Computed values

formula & case & method & remark & thermochemical threshold at 0 K [eV] \\
\hline
gas-phase ion-pair formation e⁻ + Zr(vinyl)4 → Zr(vinyl)3⁺ (rearranged) + C2H3⁻ + e⁻ & - & CCSD(T)//ωB97X-D3(BJ) & not checked against measurements & 8.47 \\
the gas-phase dissociative electron attachment e⁻ + CoH(iPr-amd) → CoH + iPr-amd⁻ & iPr-amd: N,N'-diisopropylacetamidinato & PBE0-D3(BJ)//ωB97X-D3(BJ) & not checked against measurements & 1.79 \\